titanium disulfide (TiS2) (Fm-3m) (at 4 GPa) was studied in DFT-PBE (remark: doubtful: it includes the strain energy of another functional's geometry), where its enthalpy relative to the P42/nmc structure equals 87.85 meV/atom.